Computed values

MgTe3 (P-421m) was studied in DFT (PBE), where its mean electron mass equals 0.20 m_e.
Within MS2, beta-quartz germanium dioxide (P6222) is found to have a mean electron mass of 0.37 m_e.